1. SrTeO$_{3}$ (space group P2$_{1}$/c): r2SCAN shifted to the HSE06 gap E$_{onset}$ (direct absorption, α = 1/μm) 5.13 eV, calculated absorption threshold measured from the band-gap energy 0.14 eV, E$_{onset}$ (direct absorption, α = 10/μm) 5.31 eV, direct absorption coefficient at 589 nm 0.00 per μm, ideal solar cell efficiency η (thickness L = 0.5 μm, direct absorption) 0.0 %
2. C$_{26}$H$_{19}$N$_{3}$O$_{6}$ (space group C2): r2SCAN+rVV10 shifted to the HSE06 gap E$_{onset}$ (direct absorption, α = 1/μm) 3.83 eV, calculated absorption threshold measured from the band-gap energy 0.69 eV, E$_{onset}$ (direct absorption, α = 10/μm) 4.36 eV, direct absorption coefficient at 589 nm 0.00 per μm, ideal solar cell efficiency η (thickness L = 0.5 μm, direct absorption) 0.4 %
3. KCeMo2O8 (space group P-3m1): r2SCAN+U shifted to the HSE06 gap E$_{onset}$ (direct absorption, α = 1/μm) 6.23 eV, calculated absorption threshold measured from the band-gap energy 3.21 eV, E$_{onset}$ (direct absorption, α = 10/μm) 6.34 eV, direct absorption coefficient at 589 nm 0.00 per μm, ideal solar cell efficiency η (thickness L = 0.5 μm, direct absorption) 0.6 %
4. K$_{2}$HgCdF$_{6}$ (space group P2$_{1}$/c): r2SCAN shifted to the HSE06 gap E$_{onset}$ (direct absorption, α = 1/μm) 5.63 eV, calculated absorption threshold measured from the band-gap energy 1.73 eV, E$_{onset}$ (direct absorption, α = 10/μm) 5.90 eV, direct absorption coefficient at 589 nm 0.00 per μm, ideal solar cell efficiency η (thickness L = 0.5 μm, direct absorption) 0.0 %